compound  space group  functional  calculated band gap [eV]
monoclinic CsKGeTeS2  C2/m  HSE06  2.39
monoclinic Li2Cu2UTe4 (lithium copper uranium telluride)  C2/m  HSE06  0.86
CrMn2GeC  I4/mcm  r2SCAN  0.00
rhombohedral Rb2Zn3BeF12 (rubidium zinc beryllium fluoride)  R-3m  r2SCAN  0.00
NbP2O7  P21  HSE06  1.92
monoclinic Rb2ScPaS4 (rubidium scandium protactinium sulfide)  P2/m  HSE06  0.00
triclinic SrWF6 (strontium tungsten fluoride)  P-1  HSE06  2.32
tetragonal intermetallic Mg2PdAu4  I4/mmm  HSE06  0.00